Calculations on a (10-10) slab of Hf5In (space group P-62m, No. 189) (4.7 Å thin film) with hybrid DFT (HSE06) (remark: doubtful: it includes the strain energy of another functional's geometry) yield a surface formation energy of 2.2 J/m2. With DFT (r2SCAN), we obtain for the (010) surface of FeCo3Ge (space group Cmcm) (14.1 Å film) an electron work function of 4.1 eV.